Calculated properties

Task: estimate the DFT-PBEsol result for a Sc₄Rh₃Cu(110) slab in No. 123 (11.2 Å thick film).
Answer: DOS within ~0.2 eV of E_F 0.709 states/eV per atom

Q: What does DFT-r2SCAN give for a V₂WRh(110) slab in No. 123 (6.4 Å thick film)?
A: The DOS within ~0.2 eV of E_F is 1.209 states/eV per atom.

Task: estimate the DFT (LDA) result for a MgIr₂O₆(001) slab in No. 136 (9.3 Å thick film).
Answer: DOS within ~0.2 eV of E_F 0.691 states/eV per atom

Q: What does DFT-PBEsol give for a Mg₂LaY₂(001) slab in No. 63 (5.5 Å thick film)?
A: The DOS within ~0.2 eV of E_F is 1.310 states/eV per atom.

Q: What does DFT-HSE06 give for Ti6AuAs2 in P-62m?
A: The DOS within ~0.2 eV of E_F is 0.473 states/eV per atom.

Q: What does MS-PBEl give for a TiPd(010) slab in No. 11 (13.6 Å thick film)?
A: The DOS within ~0.2 eV of E_F is 1.168 states/eV per atom.

Task: estimate the DFT-HSE06 result for Mn₂Ge in No. 139.
Answer: DOS within ~0.2 eV of E_F 0.443 states/eV per atom, near-E_F spin polarization -28.41 % and largest local magnetic moment (spin contribution) 4.194 μB

Task: estimate the DFT-PBEsol result for a ScFeCo₂Sb₂(010) slab in No. 31 (8.2 Å thick film).
Answer: DOS within ~0.2 eV of E_F 0.736 states/eV per atom, near-E_F spin polarization 3.75 % and largest local magnetic moment (spin contribution) 2.604 μB